Computed values

With rev-vdW-DF2, we obtain for AlH(N(CH3)3) adsorbed on Al/Ru-terminated RuAl(110) a shortest bond from adsorbate Al to surface Ru of 2.36 Å, a shortest bond from adsorbate Al to surface Al of 2.78 Å, a shortest bond from adsorbate H to surface Ru of 1.69 Å, a Al-N bond length within the adsorbate of 2.03 Å, a C-N bond length within the adsorbate of 1.49 Å and a Al-H bond length within the adsorbate of 1.95 Å.